First-principles data

With r2SCAN, we obtain for interstitial H in amorphous In-Ga-Zn oxide (In:Ga:Zn = 2:2:1) (mean over sites) (remark: a learned potential made the glass; not checked against measurements; in r2SCAN it would probably ionise first at some sites) an easiest single-hop barrier for hydrogen migration among the metal cations, charge state -1 of 0.64 eV.

With HSE06, we obtain for H_i in a melt-quenched a-InGaZnO4 model, dT/dt = -270 K/ps during the quench (mean of the values at the individual sites) (remark: a learned potential made the glass; not checked against measurements) a lowest single-hop barrier for proton transfer to another O, charge +1 of 0.69 eV.

Calculations on interstitial molecular H2 in amorphous indium zinc oxide (In:Zn = 2:1) (averaged over sites neighbouring voids) with HSE06 (remark: a learned potential made the glass; not checked against measurements; only 4 of 8 sites gave a value) yield a lowest single-hop barrier (charge 0, from one H on metal and a hydroxyl to H2) of 0.70 eV, a lowest reaction barrier for forming a metal–hydrogen bond and a hydroxyl from H2 in a single step at charge 0 of 0.52 eV and a lowest single-hop migration barrier of H2 in charge state 0 of 0.87 eV.

Calculations on oxygen vacancy (V_O) in amorphous indium gallium zinc oxide with In:Ga:Zn = 2:3:1 (mean of the values at the individual sites) with DD-PBE0 (remark: a learned potential made the glass; not checked against measurements; in r2SCAN it would probably ionise first at most sites; a larger cell would probably lower r2SCAN's barrier at most sites) yield a lowest single-hop vacancy migration barrier, charge 0 of 1.97 eV.